First-principles data

- MgMo3S4 (space group P-1): DD-r²SCANH with spin-orbit coupling smallest vertical gap relative to the band gap E_g, both from DD-r2SCANH 0.13 eV
- Mg4Te3Se (space group I-42m): DD-r²SCANH with spin-orbit coupling smallest vertical gap relative to the band gap E_g, both from DD-r2SCANH 0.00 eV
- ordered Mg0.5Zn0.5O (space group I-42d, #122): DD-r²SCANH with spin-orbit coupling smallest vertical gap relative to the band gap E_g, both from DD-r2SCANH 0.00 eV
- NbAlO4 (space group I41md, #109): DD-r²SCANH with spin-orbit coupling smallest vertical gap relative to the band gap E_g, both from DD-r2SCANH 0.00 eV
- ScBiO4 (space group P2/c, #13): DD-r²SCANH with spin-orbit coupling smallest vertical gap relative to the band gap E_g, both from DD-r2SCANH 0.03 eV
- MoTl2O4 (space group C2, #5): DD-r²SCANH with spin-orbit coupling smallest vertical gap relative to the band gap E_g, both from DD-r2SCANH 0.20 eV
- BaZrB2O6 (space group R-3, #148): DD-r²SCANH with spin-orbit coupling smallest vertical gap relative to the band gap E_g, both from DD-r2SCANH 0.00 eV
- CuLaTeSe (space group P21/c, #14): DD-r²SCANH with spin-orbit coupling smallest vertical gap relative to the band gap E_g, both from DD-r2SCANH 0.00 eV
- MgAgF3 (space group Pnma, #62): DD-r²SCANH with spin-orbit coupling smallest vertical gap relative to the band gap E_g, both from DD-r2SCANH 0.00 eV
- MgAg2GeO4 (space group Pc, #7): DD-r²SCANH with spin-orbit coupling smallest vertical gap relative to the band gap E_g, both from DD-r2SCANH 0.12 eV
- SrAg2SiSe4 (space group I222): DD-r²SCANH with spin-orbit coupling smallest vertical gap relative to the band gap E_g, both from DD-r2SCANH 0.35 eV
- wolframite TaInO4 (space group P2/c, #13): DD-r²SCANH with spin-orbit coupling smallest vertical gap relative to the band gap E_g, both from DD-r2SCANH 0.19 eV
- C4S2F12 (space group P21/c, #14): DD-r²SCANH smallest vertical gap relative to the band gap E_g, both from DD-r2SCANH 0.00 eV
- NbRbSBr4 (space group C2, #5): DD-r²SCANH with spin-orbit coupling smallest vertical gap relative to the band gap E_g, both from DD-r2SCANH 0.12 eV
- Zn4O3S (space group I-42m, #121): DD-r²SCANH with spin-orbit coupling smallest vertical gap relative to the band gap E_g, both from DD-r2SCANH 0.00 eV
- Al2Sr3O6 (space group R-3, #148): DD-r²SCANH with spin-orbit coupling smallest vertical gap relative to the band gap E_g, both from DD-r2SCANH 0.02 eV
- CdNa2Te2 (space group Ibam, #72): DD-r²SCANH with spin-orbit coupling smallest vertical gap relative to the band gap E_g, both from DD-r2SCANH 0.00 eV
- BaSi6ON8 (space group Imm2): DD-r²SCANH with spin-orbit coupling smallest vertical gap relative to the band gap E_g, both from DD-r2SCANH 0.10 eV
- ordered Sr0.75Ca0.25O (space group Pm-3m, #221): DD-r²SCANH with spin-orbit coupling smallest vertical gap relative to the band gap E_g, both from DD-r2SCANH 0.00 eV
- GaAgTeS (space group Cc, #9): DD-r²SCANH with spin-orbit coupling smallest vertical gap relative to the band gap E_g, both from DD-r2SCANH 0.00 eV
- InNa3S3 (space group C2/c, #15): DD-r²SCANH with spin-orbit coupling smallest vertical gap relative to the band gap E_g, both from DD-r2SCANH 0.00 eV
- NbCa2O4Br (space group Pbcm, #57): DD-r²SCANH with spin-orbit coupling smallest vertical gap relative to the band gap E_g, both from DD-r2SCANH 0.00 eV
- La2OSe2 (space group P21/c, #14): DD-r²SCANH with spin-orbit coupling smallest vertical gap relative to the band gap E_g, both from DD-r2SCANH 0.07 eV
- orthorhombic MgSiO3 perovskite: DD-r²SCANH smallest vertical gap relative to the band gap E_g, both from DD-r2SCANH 0.07 eV
- BeZnTe2 (space group I-42d, #122): DD-r²SCANH with spin-orbit coupling smallest vertical gap relative to the band gap E_g, both from DD-r2SCANH 0.07 eV
- Y2CaO4 (space group Fd-3m, #227): DD-r²SCANH with spin-orbit coupling smallest vertical gap relative to the band gap E_g, both from DD-r2SCANH 0.10 eV
- Sn6SiO8 (space group F-43m, #216): DD-r²SCANH with spin-orbit coupling smallest vertical gap relative to the band gap E_g, both from DD-r2SCANH 0.35 eV
- AgInSeS (space group I212121): DD-r²SCANH with spin-orbit coupling smallest vertical gap relative to the band gap E_g, both from DD-r2SCANH 0.00 eV
- In3AsP2 (space group Cc): DD-r²SCANH with spin-orbit coupling smallest vertical gap relative to the band gap E_g, both from DD-r2SCANH 0.00 eV
- ilmenite-type MgSnO3 (space group R-3): DD-r²SCANH with spin-orbit coupling smallest vertical gap relative to the band gap E_g, both from DD-r2SCANH 0.21 eV
- Ag3SbS4 (space group Pmn21, #31): DD-r²SCANH with spin-orbit coupling smallest vertical gap relative to the band gap E_g, both from DD-r2SCANH 0.00 eV
- K2Cu2ThTe4 (space group C2/m): DD-r²SCANH with spin-orbit coupling smallest vertical gap relative to the band gap E_g, both from DD-r2SCANH 0.00 eV